{"formula": "rutile germanium dioxide", "sg": "P4_2/mnm", "case": "As at the Ge position (As_Ge), defect charge of +1", "xc": "DFT (r2SCAN)", "remark": "such values missed their lab check", "average change in oxygen 1s binding energy from its perfect-crystal value for 4 atoms 1.8 Å from the defect center (initial-state approximation) [eV]": 0.85, "average change in oxygen 1s binding energy from its perfect-crystal value for 2 atoms 1.9 Å from the defect center (initial-state approximation) [eV]": 0.75, "average change in germanium 2p binding energy from its perfect-crystal value for 2 atoms 2.9 Å from the defect center (initial-state approximation) [eV]": 0.45, "average change in oxygen 1s binding energy from its perfect-crystal value for 4 atoms 3.3 Å from the defect center (initial-state approximation) [eV]": 0.29, "average change in oxygen 1s binding energy from its perfect-crystal value for 3 atoms 3.4 Å from the defect center (initial-state approximation) [eV]": 0.33}